First-principles data

According to DD-PBE0, interstitial H in a-InGaZnO4 at a reduced density of 5.24 g/cm³ (realization no. 8 of the 168-atom cell) (remark: a learned potential made the glass; the activation energy is too high, to judge by measurements) has a long-range migration barrier from the deepest site (charge +1) of 1.71 eV.